{"compound": "Au4Ag(001) slab", "space_group": "Immm", "system": "22.1 Å thin film", "method": "PBE+D3(BJ)", "remark": "doubtful: it includes the strain energy of another functional's geometry", "surface energy γ [J m⁻²]": 1.49}
{"compound": "WMo2CrN4", "space_group": "P-3m1", "method": "DFT (LDA)", "lattice parameter along the a axis [Å]": 2.799, "cell length c [Å]": 10.96, "crystal density [g cm⁻³]": 10.81, "average nearest-neighbor distance [Å]": 2.102, "closest atom–atom distance [Å]": 2.044}